Relaxed structures from a DFT study of C on Si's site near the interface of SiO2 on 4H-SiC(1-100)

They can include metastable forms and reference structures, such as a clean host or a free molecule. Learned potentials proposed many of the starting structures, and made any amorphous part.

A periodic cell (C81H4O69Si111), relaxed in r2SCAN:
265
Lattice="12.3112 0 0 0 10.0772 0 -0.1149 0.7693 25.09" pbc="T T T"
Si 7.624 5.162 0.181
Si 4.53 5.273 0.173
C 7.761 7.066 0.208
C 1.491 7.178 0.237
C 4.608 7.188 0.15
H 3.035 10.025 0.178
Si 10.749 5.138 0.348
Si 1.479 5.287 0.313
C 10.743 7.031 0.372
C 6.077 4.571 1.049
Si 6.097 2.687 1.141
Si 3.027 2.776 1.124
C 9.152 4.535 1.125
Si 3.057 7.757 1.13
Si 6.163 7.767 1.057
Si 12.295 2.645 1.161
Si 9.184 2.691 1.228
C 12.3 4.531 1.174
C 3.035 4.671 1.183
Si 9.214 7.752 1.202
Si 12.281 7.754 1.185
C 3.043 9.625 1.201
C 9.192 9.647 1.183
C 12.234 9.633 1.196
C 6.167 9.65 1.163
Si 1.498 0.188 2.046
Si 4.592 0.197 2.026
C 1.527 2.081 2.033
C 4.551 2.095 2.007
Si 7.664 0.183 2.094
Si 10.722 0.179 2.1
C 7.633 2.08 2.071
C 10.742 2.075 2.075
Si 3.043 5.243 2.948
Si 6.109 5.21 2.875
Si 9.178 5.204 2.916
Si 12.28 5.194 2.949
C 3.051 7.131 2.919
C 6.146 7.109 2.854
C 9.205 7.101 2.95
C 12.282 7.095 2.942
Si 1.511 2.699 3.82
Si 4.569 2.701 3.802
Si 7.649 2.697 3.833
Si 10.739 2.695 3.839
C 1.508 4.588 3.841
C 4.583 4.592 3.804
C 7.642 4.585 3.801
C 10.725 4.583 3.817
Si 1.508 7.739 3.825
Si 4.6 7.744 3.786
Si 7.661 7.727 3.814
Si 10.745 7.724 3.839
C 1.497 9.627 3.825
C 4.593 9.633 3.808
C 7.666 9.615 3.85
C 10.733 9.613 3.857
Si 3.045 0.176 4.703
Si 6.121 0.177 4.714
Si 9.2 0.172 4.741
Si 12.276 0.175 4.728
C 3.041 2.071 4.703
C 6.11 2.071 4.695
C 9.197 2.07 4.723
C 12.278 2.073 4.716
Si 1.498 5.216 5.617
Si 4.583 5.216 5.584
Si 7.653 5.215 5.587
Si 10.73 5.215 5.598
C 1.499 7.111 5.607
C 4.592 7.114 5.572
C 7.662 7.107 5.591
C 10.738 7.106 5.611
Si 3.038 2.694 6.477
Si 6.118 2.692 6.466
Si 9.202 2.694 6.5
Si 12.27 2.697 6.492
C 3.044 4.584 6.492
C 6.114 4.58 6.464
C 9.198 4.583 6.484
C 12.261 4.586 6.501
Si 3.047 7.731 6.479
Si 6.128 7.732 6.478
Si 9.2 7.732 6.495
Si 12.268 7.732 6.508
C 3.041 9.62 6.483
C 6.126 9.62 6.487
C 9.206 9.62 6.512
C 12.273 9.62 6.505
C 4.582 2.064 7.333
C 1.491 2.069 7.366
C 7.658 2.066 7.364
C 10.743 2.077 7.409
Si 4.585 10.247 7.364
Si 7.663 10.25 7.384
Si 1.501 10.252 7.381
Si 10.743 10.254 7.407
Si 6.111 5.21 8.235
C 6.135 7.103 8.246
Si 3.044 5.21 8.279
Si 9.197 5.215 8.266
Si 12.252 5.214 8.287
C 3.042 7.105 8.255
C 9.2 7.108 8.272
C 12.253 7.108 8.299
Si 1.483 2.687 9.138
Si 4.588 2.688 9.09
Si 7.652 2.69 9.136
C 7.646 4.577 9.094
Si 4.6 7.713 9.135
C 4.591 9.6 9.13
Si 10.745 2.702 9.201
C 1.479 4.576 9.153
C 4.596 4.574 9.161
C 10.718 4.594 9.217
Si 1.5 7.73 9.152
Si 7.665 7.731 9.164
Si 10.708 7.734 9.202
C 1.495 9.618 9.161
C 7.673 9.617 9.161
C 10.746 9.624 9.194
C 3.046 2.035 9.927
C 6.102 2.046 9.973
C 9.191 2.068 10.045
Si 3.058 10.215 10.016
Si 6.121 10.238 10.023
C -0.02 2.087 10.124
Si -0.026 10.261 10.092
Si 9.205 10.261 10.06
Si 7.634 5.215 10.839
Si 1.474 5.224 10.921
C 1.493 7.115 10.925
C 4.62 7.092 10.885
C 7.662 7.11 10.944
Si 4.632 5.212 10.97
Si 10.7 5.237 11.028
C 10.674 7.136 11.042
Si 3.037 2.689 11.627
Si 6.063 2.65 11.731
C 3.023 4.574 11.747
Si 9.197 2.664 11.827
C 6.192 4.52 11.833
C 9.103 4.546 11.787
Si 3.098 7.68 11.762
Si -0.039 7.752 11.819
C 3.072 9.554 11.796
C 6.131 9.638 11.798
Si -0.015 2.744 11.947
C 12.252 4.639 11.938
Si 6.113 7.716 11.893
Si 9.107 7.813 11.884
C -0.02 9.615 11.89
C 9.212 9.672 11.869
C 4.512 2.073 12.61
C 1.614 2.04 12.669
C 7.599 2.083 12.679
C 10.733 2.066 12.742
Si 1.576 10.215 12.688
Si 4.586 10.251 12.677
Si 7.631 10.272 12.679
Si 10.775 10.273 12.802
O 8.67 5.067 13.114
O 3.202 6.925 13.221
O 12.241 7.103 13.326
O 6.201 7.262 13.383
Si 7.12 4.539 13.493
Si 2.979 5.331 13.45
Si 0.08 5.502 13.62
O 8.877 7.662 13.688
H 10.665 2.458 13.767
O 7.351 2.906 13.863
O 2.133 2.492 13.978
Si 3.776 2.775 14.144
H 4.613 9.814 14.088
O 1.552 5.213 14.202
O 7.714 9.547 14.238
O 1.738 9.731 14.224
O 3.993 4.406 14.328
O 10.817 9.748 14.367
C 8.171 8.362 14.501
O 11.375 5.123 14.817
O 6.589 5.069 14.876
O 4.26 2.123 15.52
O 2.908 7.79 15.723
O 8.014 7.956 15.73
Si 1.849 9.022 15.664
Si 11.319 9.455 15.889
O 0.33 8.521 15.982
Si 11.39 4.763 16.392
Si 6.152 5.183 16.398
O 11.04 3.19 16.523
O 5.183 6.473 16.543
O 11.712 0.743 16.622
O 2.351 10.136 16.743
Si 4.068 7.579 16.848
O 10.133 8.813 16.76
Si 4.25 2.886 16.95
O 5.541 3.829 17.052
O 3.015 3.922 17.091
O 0.524 5.013 17.117
O 10.226 5.578 17.145
O 4.693 9.079 17.148
O 7.531 5.308 17.179
Si 8.647 8.47 17.246
Si 11.776 2.09 17.45
O 0.99 2.517 17.747
Si 3.633 10.194 17.748
Si 1.598 4.017 17.836
O 7.819 9.715 17.91
O 4.204 1.621 17.971
Si 8.853 5.598 17.995
O 3.262 7.156 18.2
O 8.664 7.219 18.289
O 11.072 2.038 18.894
O 8.919 4.43 19.139
O 3.192 9.632 19.208
O 1.869 4.429 19.373
Si 8.02 10.249 19.48
Si 3.325 8.045 19.554
O 9.581 9.8 19.624
O 7.907 1.831 19.756
O 4.803 7.788 20.154
Si 8.586 3.295 20.289
O 2.064 7.627 20.449
O 11.672 8.164 20.355
O 6.995 9.347 20.418
Si 11.309 2.154 20.495
Si 10.661 9.387 20.756
O 0.24 3.082 20.931
Si 1.228 4.362 20.855
O 9.945 2.829 21.04
O 11.53 0.65 21.066
O 0.384 5.742 21.063
Si 0.6 7.352 21.067
Si 6.109 8.095 21.051
O 6.949 6.709 21.22
O 7.803 4.206 21.416
O 2.439 4.146 21.941
O 9.654 8.999 21.951
Si 7.805 5.672 22.15
O 9.247 6.443 22.343
O 5.507 8.371 22.521
O 0.614 7.902 22.573
Si 9.373 7.904 23.073
O 2.937 8.955 23.109
Si 2.741 4.504 23.491
Si 1.406 8.789 23.647
Si 4.475 8.93 23.611
O 7.309 5.482 23.697
O 0.771 10.304 23.689
O 4.953 10.499 23.747
O 4.093 5.414 23.751
O 7.641 0.894 23.861
O 10.491 0.866 23.892
O 1.455 5.418 23.903
O 7.996 8.245 23.908
H 10.692 5.493 24.027
O 10.653 8.132 24.046
Si 11.981 1.032 24.568
Si 6.167 1.114 24.56
Si 9.066 1.199 24.605
O 2.856 3.256 24.565
O 5.959 2.724 24.749
O -0.096 2.652 24.768
O 9.075 2.821 24.816

A periodic cell (C81H4O69Si111), relaxed in r2SCAN:
265
Lattice="12.3112 0 0 0 10.0772 0 -0.1149 0.7693 25.09" pbc="T T T"
C 4.615 7.195 0.14
Si 7.625 5.165 0.176
Si 4.532 5.279 0.168
C 7.763 7.071 0.204
C 1.498 7.188 0.236
H 3.045 10.038 0.18
Si 10.755 5.149 0.345
Si 1.484 5.298 0.318
C 10.745 7.042 0.358
Si 6.102 2.697 1.144
Si 3.032 2.787 1.129
C 9.158 4.546 1.125
C 6.079 4.579 1.052
Si 3.065 7.768 1.125
Si 6.168 7.774 1.054
Si 9.191 2.701 1.23
Si 12.301 2.656 1.164
C 12.304 4.543 1.179
C 3.04 4.682 1.188
Si 9.218 7.761 1.196
Si 12.286 7.766 1.177
C 3.051 9.636 1.203
C 12.241 9.644 1.195
C 6.173 9.659 1.165
C 9.198 9.657 1.183
Si 1.505 0.199 2.047
Si 4.6 0.208 2.029
C 1.534 2.093 2.039
C 4.557 2.107 2.013
Si 7.671 0.193 2.095
Si 10.73 0.191 2.1
C 7.64 2.091 2.075
C 10.749 2.086 2.079
Si 6.116 5.222 2.877
Si 9.186 5.217 2.916
C 3.061 7.145 2.92
C 6.153 7.122 2.858
C 12.291 7.109 2.943
Si 12.288 5.207 2.953
Si 3.052 5.257 2.952
C 9.214 7.114 2.95
Si 1.519 2.713 3.825
Si 4.577 2.715 3.806
Si 7.658 2.711 3.836
Si 10.748 2.709 3.842
C 1.517 4.604 3.848
C 4.592 4.606 3.812
C 7.65 4.6 3.806
C 10.733 4.597 3.822
Si 7.67 7.741 3.816
Si 10.754 7.738 3.841
Si 1.52 7.753 3.829
Si 4.609 7.758 3.79
C 1.507 9.641 3.829
C 4.602 9.646 3.813
C 7.675 9.629 3.853
C 10.742 9.627 3.86
Si 3.055 0.19 4.708
Si 6.131 0.192 4.717
Si 9.21 0.187 4.742
Si 12.286 0.19 4.731
C 3.05 2.087 4.71
C 6.119 2.087 4.702
C 9.206 2.085 4.727
C 12.287 2.088 4.721
Si 1.511 5.232 5.625
Si 4.594 5.233 5.591
Si 7.664 5.232 5.592
Si 10.742 5.231 5.604
C 1.518 7.128 5.62
C 4.604 7.13 5.582
C 7.673 7.124 5.598
C 10.752 7.122 5.618
Si -0.03 2.713 6.496
Si 3.049 2.712 6.484
Si 6.129 2.71 6.471
Si 9.214 2.712 6.502
C 3.058 4.603 6.506
C 6.125 4.598 6.475
C 9.21 4.601 6.49
C 12.273 4.603 6.509
Si -0.027 7.749 6.517
Si 3.067 7.748 6.498
Si 9.213 7.749 6.502
Si 6.139 7.751 6.486
C -0.025 9.637 6.509
C 3.054 9.637 6.491
C 6.137 9.638 6.492
C 9.218 9.638 6.514
C 4.594 2.084 7.344
C 1.502 2.086 7.372
C 7.669 2.086 7.368
C 10.754 2.095 7.41
Si 1.514 10.268 7.386
Si 4.596 10.265 7.369
Si 7.677 10.269 7.384
Si 10.756 10.272 7.408
Si 6.127 5.231 8.245
Si 3.06 5.229 8.296
Si 9.214 5.234 8.272
Si 12.267 5.233 8.296
C -0.036 7.126 8.311
C 3.073 7.124 8.294
C 6.151 7.123 8.262
C 9.215 7.128 8.284
Si 1.494 2.704 9.143
Si 4.6 2.711 9.099
Si 7.669 2.714 9.138
C 7.662 4.602 9.106
C 4.605 9.621 9.14
Si 10.757 2.721 9.202
C 1.495 4.595 9.164
C 4.613 4.602 9.182
C 10.732 4.614 9.225
Si 1.521 7.75 9.173
Si 4.638 7.738 9.175
Si 7.681 7.755 9.172
Si 10.727 7.755 9.212
C 1.511 9.636 9.167
C 7.687 9.639 9.16
C 10.762 9.644 9.19
C 3.059 2.054 9.933
C 6.117 2.074 9.979
C 9.201 2.089 10.041
Si 3.069 10.233 10.025
Si 6.137 10.27 10.011
C -0.009 2.105 10.122
Si -0.014 10.278 10.094
Si 9.223 10.282 10.06
Si 1.489 5.241 10.934
Si 7.654 5.237 10.853
Si 4.658 5.223 11.001
Si 10.718 5.262 11.036
C 1.526 7.132 10.953
C 4.694 7.121 10.982
C 7.689 7.138 10.964
C 10.698 7.157 11.041
Si 3.042 2.705 11.633
Si 6.077 2.667 11.739
Si 9.213 2.686 11.82
C 6.217 4.541 11.85
C 3.039 4.593 11.763
C 9.121 4.564 11.793
Si 3.121 7.701 11.802
Si -0.026 7.771 11.83
C 3.085 9.573 11.81
C 6.149 9.691 11.782
C 9.231 9.705 11.85
Si -0.008 2.762 11.942
C -0.043 4.657 11.941
Si 6.222 7.829 11.897
Si 9.148 7.838 11.933
C -0.008 9.632 11.886
C 4.519 2.095 12.618
C 1.615 2.05 12.666
C 7.615 2.105 12.68
C 10.744 2.094 12.729
Si 1.577 10.223 12.701
Si 4.598 10.282 12.676
Si 7.663 10.307 12.698
Si 10.779 10.302 12.791
O 8.688 5.007 13.15
O 3.287 6.925 13.256
O 12.237 7.118 13.335
Si 7.146 4.478 13.507
Si 2.981 5.335 13.473
Si 0.072 5.517 13.628
O 6.545 7.616 13.556
O 8.847 7.665 13.601
H 10.679 2.474 13.759
O 7.337 2.872 13.904
O 2.117 2.508 13.975
H 4.64 9.817 14.078
Si 3.758 2.769 14.157
O 1.55 5.253 14.208
C 7.688 8.172 14.233
O 7.649 9.574 14.181
O 1.738 9.711 14.229
O 3.964 4.394 14.365
O 10.87 9.836 14.352
O 6.455 5.138 14.758
O 11.368 5.104 14.811
O 4.213 2.071 15.516
O 7.646 7.834 15.584
O 2.843 7.747 15.741
Si 1.791 8.994 15.675
Si 11.204 9.393 15.876
O 0.263 8.518 15.974
Si 6.113 5.14 16.327
O 11.031 3.1 16.437
Si 11.365 4.687 16.376
O 9.947 8.631 16.505
O 5.144 6.423 16.551
O 11.486 0.597 16.807
O 2.309 10.097 16.758
Si 4.218 2.829 16.949
Si 4.017 7.526 16.857
O 5.495 3.793 16.983
O 7.567 5.106 16.973
Si 8.432 8.359 16.986
O 2.971 3.838 17.131
O 0.495 4.916 17.111
O 4.649 9.023 17.141
O 10.219 5.484 17.168
Si 11.689 2.026 17.456
O 0.931 2.402 17.71
Si 3.602 10.144 17.75
Si 1.538 3.903 17.847
O 7.768 9.649 17.791
Si 8.781 5.524 17.903
O 4.199 1.562 17.966
O 8.479 7.135 18.092
O 3.22 7.103 18.21
O 11.008 2.159 18.907
O 8.794 4.408 19.106
O 3.171 9.588 19.212
O 1.775 4.315 19.389
Si 7.986 10.182 19.356
O 9.545 9.742 19.547
Si 3.294 8 19.56
O 7.871 1.776 19.676
Si 8.502 3.256 20.25
O 4.767 7.729 20.156
O 6.963 9.297 20.322
O 11.641 8.144 20.358
Si 11.229 2.166 20.512
O 2.031 7.596 20.454
Si 10.605 9.365 20.708
Si 1.165 4.326 20.885
O 9.847 2.81 21.046
O 0.151 3.071 21.025
Si 6.089 8.073 21.015
O 11.457 10.717 21.014
O 0.352 5.726 21.077
Si 0.566 7.336 21.075
O 6.926 6.691 21.219
O 7.737 4.179 21.398
O 9.608 8.983 21.917
O 2.402 4.129 21.951
Si 7.779 5.644 22.137
O 9.221 6.423 22.338
O 5.505 8.403 22.485
O 0.605 7.901 22.577
Si 9.347 7.895 23.053
O 2.938 8.96 23.102
Si 2.731 4.503 23.491
Si 1.407 8.793 23.639
Si 4.481 8.939 23.594
O 4.085 5.415 23.749
O 7.299 5.47 23.698
O 0.772 10.309 23.684
O 4.956 10.508 23.75
O 7.646 0.902 23.864
O 10.497 0.875 23.89
O 1.452 5.424 23.91
O 7.977 8.244 23.901
H 10.701 5.495 24.026
O 10.628 8.134 24.028
Si 11.987 1.043 24.565
Si 6.171 1.122 24.561
Si 9.072 1.208 24.603
O 2.855 3.261 24.573
O -0.09 2.662 24.772
O 5.962 2.732 24.754
O 9.083 2.83 24.818

A periodic cell (C81H4O69Si111, charge +2), relaxed in r2SCAN:
265
Lattice="12.3112 0 0 0 10.0772 0 -0.1149 0.7693 25.09" pbc="T T T"
C 4.619 7.186 0.144
Si 7.616 5.143 0.158
Si 4.526 5.27 0.16
C 7.786 7.052 0.172
C 1.488 7.178 0.231
H 3.035 10.029 0.171
Si 10.74 5.117 0.328
Si 1.479 5.286 0.301
C 10.738 7.015 0.343
C 6.075 4.571 1.045
Si 6.093 2.686 1.134
Si 3.025 2.779 1.113
C 9.148 4.533 1.121
Si 3.056 7.762 1.129
Si 6.155 7.778 1.07
Si 12.292 2.646 1.152
Si 9.179 2.687 1.224
C 12.297 4.535 1.167
C 3.034 4.673 1.18
Si 9.21 7.778 1.219
Si 12.286 7.769 1.186
C 3.043 9.628 1.195
C 12.231 9.639 1.188
C 6.172 9.652 1.157
C 9.194 9.652 1.176
Si 1.497 0.194 2.041
Si 4.589 0.202 2.022
C 1.526 2.086 2.028
C 4.55 2.098 2.003
Si 7.66 0.19 2.095
Si 10.724 0.188 2.099
C 7.631 2.081 2.071
C 10.741 2.079 2.072
Si 3.04 5.246 2.941
Si 6.106 5.211 2.868
Si 9.174 5.204 2.908
Si 12.275 5.197 2.941
C 3.05 7.135 2.916
C 6.149 7.112 2.853
C 9.204 7.102 2.941
C 12.275 7.097 2.936
Si 1.508 2.703 3.814
Si 4.566 2.705 3.796
Si 7.647 2.7 3.832
Si 10.736 2.699 3.836
C 1.504 4.592 3.837
C 4.582 4.596 3.801
C 7.64 4.589 3.799
C 10.721 4.587 3.815
Si 1.506 7.745 3.824
Si 7.656 7.736 3.822
Si 10.744 7.733 3.845
Si 4.595 7.75 3.788
C 1.495 9.632 3.821
C 4.594 9.637 3.804
C 7.667 9.619 3.849
C 10.731 9.618 3.855
Si 3.042 0.181 4.702
Si 6.118 0.183 4.715
Si 9.198 0.179 4.744
Si 12.275 0.181 4.729
C 3.039 2.075 4.7
C 6.108 2.075 4.695
C 9.196 2.075 4.724
C 12.277 2.077 4.715
Si 1.495 5.221 5.611
Si 4.58 5.22 5.579
Si 7.652 5.219 5.585
Si 10.727 5.219 5.596
C 1.495 7.115 5.603
C 4.591 7.117 5.571
C 7.663 7.111 5.591
C 10.735 7.109 5.611
Si 3.034 2.698 6.472
Si 6.117 2.697 6.466
Si 9.201 2.698 6.5
Si 12.269 2.7 6.49
C 3.042 4.587 6.489
C 6.112 4.584 6.464
C 9.196 4.587 6.486
C 12.258 4.59 6.501
Si 3.043 7.736 6.476
Si 6.124 7.738 6.478
Si 9.198 7.738 6.499
Si 12.266 7.737 6.51
C 3.04 9.624 6.481
C 6.126 9.625 6.486
C 9.205 9.624 6.514
C 12.271 9.623 6.505
C 4.58 2.068 7.335
C 1.49 2.072 7.366
C 7.657 2.07 7.367
C 10.743 2.08 7.411
Si 1.499 10.255 7.383
Si 4.581 10.252 7.364
Si 7.661 10.255 7.386
Si 10.741 10.258 7.411
Si 6.111 5.215 8.233
C 6.136 7.107 8.245
Si 3.04 5.215 8.274
Si 9.197 5.22 8.266
Si 12.25 5.218 8.285
C 3.038 7.108 8.251
C 9.199 7.111 8.275
C 12.25 7.11 8.298
Si 1.481 2.69 9.137
Si 4.582 2.691 9.089
Si 7.653 2.693 9.138
C 7.644 4.58 9.102
Si 4.593 7.719 9.127
C 4.591 9.605 9.131
Si 10.747 2.705 9.2
C 1.478 4.578 9.154
C 4.596 4.577 9.16
C 10.716 4.595 9.222
Si 1.497 7.733 9.153
Si 7.663 7.738 9.163
Si 10.708 7.738 9.207
C 1.494 9.621 9.161
C 7.673 9.623 9.165
C 10.746 9.626 9.197
C 3.044 2.037 9.932
C 6.102 2.049 9.982
C 9.191 2.069 10.05
Si 3.053 10.218 10.02
Si 6.118 10.239 10.027
C -0.02 2.088 10.129
Si -0.026 10.261 10.099
Si 9.207 10.261 10.066
Si 7.637 5.223 10.843
Si 1.471 5.227 10.922
C 1.49 7.116 10.925
C 4.617 7.098 10.875
C 7.667 7.114 10.946
Si 4.624 5.214 10.967
Si 10.705 5.24 11.029
C 10.672 7.136 11.043
Si 3.035 2.696 11.632
Si 6.049 2.655 11.733
C 3.024 4.579 11.75
Si 9.209 2.664 11.823
C 6.198 4.525 11.844
C 9.1 4.544 11.803
Si 3.088 7.684 11.765
Si -0.04 7.751 11.826
C 3.073 9.559 11.797
C 6.133 9.642 11.814
Si -0.017 2.746 11.947
C 12.252 4.637 11.943
Si 6.102 7.714 11.869
Si 9.113 7.817 11.894
C -0.019 9.614 11.894
C 9.215 9.674 11.875
C 4.51 2.075 12.618
C 1.621 2.038 12.687
C 7.599 2.082 12.703
Si 1.571 10.208 12.705
Si 4.577 10.252 12.693
Si 7.641 10.259 12.7
C 10.734 2.06 12.754
Si 10.779 10.265 12.821
O 8.68 5.046 13.128
O 3.209 6.931 13.219
O 12.24 7.102 13.328
O 6.176 7.227 13.357
Si 7.125 4.539 13.514
Si 2.981 5.338 13.46
Si 0.077 5.503 13.633
O 8.876 7.647 13.68
H 10.671 2.46 13.777
O 7.362 2.892 13.863
O 2.133 2.487 13.984
H 4.609 9.812 14.102
Si 3.776 2.782 14.164
O 1.554 5.213 14.2
O 7.72 9.529 14.248
O 1.748 9.716 14.229
O 3.998 4.411 14.325
O 10.811 9.728 14.374
C 8.205 8.354 14.52
O 11.369 5.118 14.817
O 6.584 5.063 14.885
O 4.276 2.129 15.526
O 2.916 7.78 15.73
O 8.06 7.943 15.735
Si 1.857 9.012 15.679
Si 11.331 9.452 15.903
O 0.336 8.511 15.982
Si 11.396 4.763 16.399
Si 6.158 5.181 16.421
O 11.043 3.191 16.525
O 5.188 6.47 16.55
O 11.734 0.752 16.598
O 2.36 10.133 16.745
O 10.148 8.822 16.784
Si 4.07 7.572 16.867
Si 4.262 2.883 16.968
O 5.556 3.823 17.065
O 3.027 3.921 17.092
O 0.538 5.016 17.101
O 7.55 5.316 17.17
O 10.239 5.585 17.152
O 4.695 9.071 17.163
Si 8.667 8.469 17.274
Si 11.786 2.09 17.446
O 0.997 2.522 17.745
Si 1.607 4.021 17.832
Si 3.635 10.189 17.761
O 7.814 9.708 17.907
O 4.211 1.614 17.979
Si 8.866 5.595 18.001
O 3.258 7.147 18.213
O 8.676 7.215 18.307
O 11.077 2.019 18.886
O 8.922 4.423 19.138
O 3.183 9.627 19.216
O 1.867 4.439 19.368
Si 8.013 10.247 19.474
Si 3.314 8.041 19.565
O 9.575 9.793 19.618
O 7.902 1.824 19.747
O 4.788 7.786 20.175
Si 8.587 3.28 20.278
O 11.662 8.152 20.352
O 6.994 9.342 20.416
Si 11.312 2.146 20.486
O 2.057 7.627 20.468
Si 10.663 9.386 20.739
Si 1.223 4.358 20.846
O 0.24 3.076 20.925
O 9.944 2.816 21.033
Si 6.108 8.092 21.043
O 0.377 5.735 21.074
Si 0.589 7.343 21.068
O 11.53 10.719 21.064
O 6.951 6.705 21.213
O 7.798 4.188 21.408
O 2.437 4.139 21.933
O 9.657 8.998 21.945
Si 7.793 5.651 22.127
O 9.24 6.424 22.341
O 5.536 8.369 22.532
O 0.586 7.901 22.581
Si 9.363 7.888 23.033
O 2.941 8.936 23.103
Si 2.74 4.499 23.474
Si 1.408 8.789 23.629
Si 4.482 8.929 23.595
O 4.091 5.413 23.746
O 7.3 5.472 23.682
O 0.779 10.305 23.688
O 4.946 10.5 23.746
O 7.641 0.888 23.855
O 10.492 0.864 23.887
O 1.456 5.416 23.897
O 8.009 8.25 23.921
H 10.687 5.479 24.007
O 10.61 8.144 24.062
Si 6.165 1.117 24.545
Si 11.984 1.038 24.552
Si 9.066 1.203 24.587
O 2.855 3.256 24.561
O 5.962 2.725 24.745
O -0.099 2.656 24.762
O 9.073 2.823 24.811
